Simulation summary

Co4 Fe1 Pt6 Zn1 in Pmm2 by PBEsol => density of states within about 0.4 eV of the Fermi level 1.038 states/eV per atom, spin polarisation near the Fermi level -53.31 %, largest spin moment on one atom 2.955 μB
W2Pb2S5Se3 in P3m1, on the lattice of W2Sn2S5Se3 by rev-vdW-DF2 (remark: doubtful: a control may not isolate what it is meant to, or may not be quite as described) => density of states within about 0.4 eV of the Fermi level 0.565 states/eV per atom
Ag2 Cu2 Pd5 Sn3 in Imm2, +1.2% strain applied along the [001] axis by HSE06 => density of states within about 0.4 eV of the Fermi level 0.294 states/eV per atom
Al5 Co1 Nb1 Ru5 in I-4m2 by PBEsol => density of states within about 0.4 eV of the Fermi level 0.594 states/eV per atom